Computed values

ReYNSeF₂ [P-1]; r2SCAN+rVV10; density: 6.82 g/cm³; energy above competing phases: 89 meV/atom; cohesive energy: 5.92 eV/atom
Ag2Th2N2TeSe [P4mm]; HSE06; bulk modulus in HSE06: 78 GPa; shear modulus in HSE06: 42 GPa; Young's modulus in HSE06: 107 GPa
Al₂MgSe₄ [I-4]; r2SCAN; formation energy: -1.17 eV per atom
OsCr₂RbO₆ [P6₃22]; r2SCAN+U; volume: 15.6 Å³ per atom
Ga₃Cu₂ [P4/mmm]; r2SCAN; magnetic moment: 0.00 μB per atom
NiSr₃O₄ [Immm]; r2SCAN+U; magnetic moment: 0.00 μB per atom
Y₂MoO₇ [P2₁]; r2SCAN+rVV10; formation energy: -2.84 eV per atom
Cr₂SrTe₄ [Imma]; r2SCAN+rVV10; magnetic moment: 0.86 μB per atom